| compound | symmetry | case | lab value | method | remark | computed electronic band gap [eV] |
|---|---|---|---|---|---|---|
| MoSn2S6 | R-3 | - | - | LDA (VWN) | - | 0.0 |
| SrMgAg2Zn2 | P-3m1 | - | - | HSE03 | - | 0.0 |
| ScMgAu2 | P4/mmm | - | - | HSE06 | - | 0.0 |
| hexagonal-diamond Ge | P63/mmc | starting from the lonsdaleite prototype | - | HSE06 | - | 0.5 |
| cinnabar CdTe | - | - | CdTe (phase not stated): band gap = 1.44 eV (298 K, one of two phases listed, phase not identified) | LDA | doubtful: the gap is so narrow that the bands may be crossed or inverted | 0.1 |
| HgZnSSe | Pmm2 | - | - | SCAN0 | - | 1.8 |
| β-Ga2O3 | - | -2% strain applied along the [010] axis | unstrained Ga2O3 (β, C2/m): band gap = 5.0 eV | PBE0 | - | 5.0 |
| CaYPS | R3m | - | - | revPBE0 | - | 2.0 |